* Pd5CuSn2 (Pbam): DFT (PBEsol) net magnetic moment μ 0.00 μB per atom